Computed values

- Cu1 Mo1 Ni1 Ru1 (No. 216): GGA-PBEsol (remark: doubtful) D(E) averaged from about 0.2 eV below to about 0.2 eV above E$_{F}$ 1.102 states/eV per atom
- R8 germanium, +2% biaxial strain in the (0001) plane: GGA-PBE (remark: doubtful) D(E) averaged from about 0.2 eV below to about 0.2 eV above E$_{F}$ 0.149 states/eV per atom
- barium monosilicide (No. 63): r²SCAN D(E) averaged from about 0.2 eV below to about 0.2 eV above E$_{F}$ 0.254 states/eV per atom, Fermi velocity averaged over the Fermi surface 3.223 10⁵ m/s
- Ba1 O3 Ta1 (No. 221): BLYP D(E) averaged from about 0.2 eV below to about 0.2 eV above E$_{F}$ 0.265 states/eV per atom
- CoNiAs2 (P-3m1), -0.8% uniaxial strain along [11-20]: r²SCAN D(E) averaged from about 0.2 eV below to about 0.2 eV above E$_{F}$ 0.638 states/eV per atom, Fermi velocity averaged over the Fermi surface 4.500 10⁵ m/s
- ordered Hg$_{0.5}$Zn$_{0.5}$Al$_{3}$ (No. 123), +1.2% biaxial strain in the (110) plane: WC D(E) averaged from about 0.2 eV below to about 0.2 eV above E$_{F}$ 0.365 states/eV per atom
- F1 Ni2 P1 (No. 166): GGA-PBEsol D(E) averaged from about 0.2 eV below to about 0.2 eV above E$_{F}$ 0.373 states/eV per atom, Fermi velocity averaged over the Fermi surface 2.395 10⁵ m/s
- TaTi3Si2Ge2 (Pmmm), +1.5% uniaxial strain along [010]: GGA-PBE D(E) averaged from about 0.2 eV below to about 0.2 eV above E$_{F}$ 0.625 states/eV per atom, strain energy 1.229 meV/atom, uniaxial stress (tension positive) 1.896 GPa
- α-Sn (Fd-3m), at 0.5 GPa: WC D(E) averaged from about 0.2 eV below to about 0.2 eV above E$_{F}$ 0.064 states/eV per atom
- L12 Pd$_{3}$Sn, on the lattice of Pd3Ga: WC (remark: doubtful) D(E) averaged from about 0.2 eV below to about 0.2 eV above E$_{F}$ 0.212 states/eV per atom
- Hg1 S2 Sn1 (No. 123): LDA D(E) averaged from about 0.2 eV below to about 0.2 eV above E$_{F}$ 0.228 states/eV per atom, Fermi velocity averaged over the Fermi surface 8.303 10⁵ m/s
- Cu3 Ru2 (No. 166), -1% biaxial strain in the (0001) plane: LAK D(E) averaged from about 0.2 eV below to about 0.2 eV above E$_{F}$ 0.732 states/eV per atom
- CuAlH4 (Cmmm): r2SCAN+rVV10 D(E) averaged from about 0.2 eV below to about 0.2 eV above E$_{F}$ 0.015 states/eV per atom
- Ba2 P1 Pd4 Sb3 (No. 99): PW91 D(E) averaged from about 0.2 eV below to about 0.2 eV above E$_{F}$ 0.480 states/eV per atom
- Li4Tl2CSe (R-3m): LDA (VWN) D(E) averaged from about 0.2 eV below to about 0.2 eV above E$_{F}$ 0.269 states/eV per atom
- C5 Hf1 Nb3 W1 (No. 160), -0.5% biaxial strain in the (0001) plane: GGA-PBEsol D(E) averaged from about 0.2 eV below to about 0.2 eV above E$_{F}$ 0.308 states/eV per atom, strain energy 1.108 meV/atom, direction-averaged in-plane stress σ$_{ip}$ (positive for tension) -3.093 GPa